* Ca<sub>4</sub>N<sub>2</sub>S in Cmcm, #63: r²SCAN+rVV10 formation energy -1.42 eV per atom
* half-Heusler ScNiSb: r2SCAN formation energy -0.99 eV per atom
* V3Mo3Ge2 in R32: r²SCAN+rVV10 formation energy -0.38 eV per atom
* CaCu<sub>6</sub>Ge<sub>2</sub> in P4/mmm, #123: r2SCAN formation energy -0.18 eV per atom